DFT results

[r²SCAN] Hf segregated at the Σ9 (221)[1-10] symmetric tilt grain boundary in fcc Cu, 0.77 nm² per solute atom (remark: this method missed its lab check): E_seg at the most favorable segregation site, relative to a substitutional site in bulk Cu (negative if bound) = -0.59 eV